Crystal	Symmetry	Case	Method	Remark	Result
SrPdSi	P213	Ag substituting for Pd, 1 in 16	r2SCAN+SOC	doubtful: it includes the strain energy of another functional's geometry	ΔE_sub 1.46 eV
AgAuNi2Sn4	C2/m	-	GGA-PBEsol	-	N(E) within ~0.4 eV of E_F 0.439 states/eV per atom; Hill shear modulus 39.92 GPa; VRH Young's modulus 106.4 GPa; ν_VRH 0.333; polycrystalline longitudinal sound velocity 4.056 km/s; isotropic aggregate V_S 2.032 km/s
F6Rb3Rh	P-1	V_Rb[0] (7-fold site), periodic cell with 30 atoms	DD-RSH-CAM	-	calculated energy gap between occupied and unoccupied states 4.405 eV; net μ_spin per cell 1 μB; maximum local spin moment 0.825 μB
Co3Sn7	Im-3m	V_Sn[0] (4-fold site), 40-atom simulation cell, Co-rich chemical potentials	GGA-PBEsol	doubtful	E_form 1.09 eV
BiGaSb2Te6	Cm	2D form, 2-layer-thick film	r2SCAN+D3(BJ)-ATM	doubtful	electron affinity 4.41 eV
Ba2MnN4	Fmmm	-	GGA-PBEsol	-	cell volume per atom 14.5 Å³ per atom
AsNSr2Zn	P21/m	(010) face, 4.0 Å thick	HSE06 hybrid DFT	-	surface energy 0.82 J/m^2
Ga3Ge2Mg3Pt	P-62m	-	DFT-LDA	-	N(E) within ~0.4 eV of E_F 0.205 states/eV per atom
CdHg8MgSe8Te2	C2	-	PET-MAD-S 1.6+D3(BJ) (machine-learned potential)	-	cell volume per atom 30.0 Å³ per atom
Ca2Ga2LaZn2	R-3m	V_Zn[0], periodic cell with 28 atoms	r2SCAN+SOC	-	N(E) within ~0.4 eV of E_F 0.560 states/eV per atom
Bi2RuZr6	P31m	-	r2SCAN meta-GGA	-	cell parameter a 7.985 Å; c-axis length 3.680 Å
HfTiS4	Imma	-	SG4	-	E_form -1.40 eV atom⁻¹